Calculated properties

Compound, Symmetry, Functional, Result
hexagonal Bi2Ge2Te5, "P-3m1, #164", "the study of doping limits (r²SCAN+rVV10, against HSE06's band edges)", "upper limit of the Fermi level under n-type doping, measured down from the CBM 0.70 eV; p-type doping limit above the VBM 0.30 eV"
rhombohedral NbKO3, -, "the study of doping limits (r²SCAN, against HSE06's band edges)", "upper limit of the Fermi level under n-type doping, measured down from the CBM -0.94 eV; p-type doping limit above the VBM 1.12 eV"
rhombohedral ordered Mg0.5Hg0.5Te0.5Se0.5, "R3m, #160", "the study of doping limits (r²SCAN+rVV10, against HSE06's band edges)", "upper limit of the Fermi level under n-type doping, measured down from the CBM 0.077 eV; p-type doping limit above the VBM -0.46 eV"
trigonal Lu2O2S, "P-3m1, #164", "the study of doping limits (r²SCAN, against HSE06's band edges)", "upper limit of the Fermi level under n-type doping, measured down from the CBM -0.57 eV; p-type doping limit above the VBM 0.04 eV"
Ruddlesden-Popper Ba2ZrO4, I4/mmm, "the study of doping limits (r²SCAN, against HSE06's band edges)", "upper limit of the Fermi level under n-type doping, measured down from the CBM -0.45 eV; p-type doping limit above the VBM 0.86 eV; min(n-type doping limit below CBM, p-type doping limit above VBM) -0.45 eV"
monoclinic CuLaTeSe, "P21/c, #14", "the study of doping limits (r²SCAN+rVV10, against HSE06's band edges)", "upper limit of the Fermi level under n-type doping, measured down from the CBM 0.45 eV; p-type doping limit above the VBM -0.29 eV; larger of the n-type and p-type doping limits 0.45 eV"
KBiP2S6, P21, "the study of doping limits (r²SCAN+rVV10, against HSE06's band edges)", "upper limit of the Fermi level under n-type doping, measured down from the CBM 0.92 eV"
LaV3O9, P21/m, "the study of doping limits (r²SCAN, against HSE06's band edges)", "upper limit of the Fermi level under n-type doping, measured down from the CBM 0.38 eV"